Simulation summary

Calculations on a freestanding sheet of GaSb (keeping the AlSb lattice) with PET-MAD-S 1.6 (machine-learned potential) yield a lowest ω_opt(Γ) (< 0 if imaginary) of 38.69 cm^-1.
With PET-OMat-S (machine-learned potential), we obtain for Ni2Ge3 in P-3m1 a lowest ω_opt(Γ) (< 0 if imaginary) of 78.13 cm^-1.
Calculations on a freestanding sheet of MoSe2 (uniaxially strained by +1% along a shortest lattice vector, transverse dimensions unchanged) with PBEsol yield a lowest ω_opt(Γ) (< 0 if imaginary) of 167.1 cm^-1.
With PBEsol, we obtain for trigonal ScAlN2 in P3m1, #156 a lowest ω_opt(Γ) (< 0 if imaginary) of 207.1 cm^-1, an average electronic part of the relative permittivity of 5.936, a direction-averaged n(0) of 2.436 and a linear birefringence (e-ray index minus o-ray index) of -0.003.
Calculations on SnSiO4 in Cmmm with SevenNet-l3i5 (machine-learned potential) yield a lowest ω_opt(Γ) (< 0 if imaginary) of 145.7 cm^-1.
Calculations on rhombohedral SrAl2HfO6 in R32, #155 with SevenNet-0 (machine-learned potential) yield a lowest ω_opt(Γ) (< 0 if imaginary) of -234.5 cm^-1.
Calculations on a freestanding sheet of PbZnTe2 (biaxially strained in plane by -0.5%) with PBE yield a lowest ω_opt(Γ) (< 0 if imaginary) of 18.77 cm^-1.
With PBEsol, we obtain for orthorhombic LaTaO4 in Pmn2_1, #31 a lowest ω_opt(Γ) (< 0 if imaginary) of 14.59 cm^-1.